DFT results

## β-Si₃N₄(0001) slab whose surface carries 6.0 Cl atoms and 6.0 NH species per nm², etch step (*N)2(*NH)SiCl + Cl2(g) → (*N)(*NH)SiCl2 + *NCl (Cl2 breaking the Si-N back bond (to *N)), 1.50 nm² cell
r²SCAN+rVV10 results
length of the new Si-Cl bond in the product: 2.06 Å
length of the new N-Cl bond in the product: 1.76 Å

## monoclinic hafnia [P2₁/c], nearest-neighbor Lu(Hf)–Cuᵢ pair, charge +2, atom: O with 1 Cu at 1.82 Å, 2 Hf at 2.18 Å and 1 Lu at 2.30 Å, 1.8 Å from the defect
HSE06 ΔSCF on r²SCAN geometries results
remark: such values missed their lab check
core-level O 1s binding-energy shift (relative to the same site in the perfect crystal): 1.30 eV
core-level O 1s binding-energy shift (relative to the mean over O's sites in the perfect crystal): 1.04 eV

## GaAs (gallium(III) arsenide), Ti(Ga), charge -1, 2 unpaired electrons, no free-carrier scattering, 1e20 defects/cm³
HSE06 (partly with r²SCAN force constants) + T-matrix and Boltzmann transport results
remark: the same calculation in r2SCAN missed its lab check on dopants that give free carriers; the defect's scattering is probably a little low; leaves out scattering by the defect's spin or reorientation; from a small supercell, whose images affect the defect strongly
mean phonon-defect scattering rate (0.5 THz): 0.046 ns⁻¹
mean phonon-defect scattering rate (1 THz): 0.90 ns⁻¹
mean phonon-defect scattering rate (1.5 THz): 7.7 ns⁻¹
mean phonon-defect scattering rate (2 THz): 47 ns⁻¹
mean phonon-defect scattering rate (3 THz): 26 ns⁻¹
mean phonon-defect scattering rate (4 THz): 3.1 ns⁻¹

## bare cubic TaN(100), distorted, S atom (in OS; bonded to O, and to Ta of the surface) of reacted SOCl2 (split into OS (on Ta) and 2 × Cl (on Ta)), coverage 0.65 per nm²
r²SCAN+rVV10 results
remark: the thin slab distorts; the surface is metastable, as it has a lower form; other products may be lower
bond length S-O: 1.68 Å
bond length S-Ta (to the surface): 2.44 Å
height above the adsorbate-free surface's top heavy atom: 1.8 Å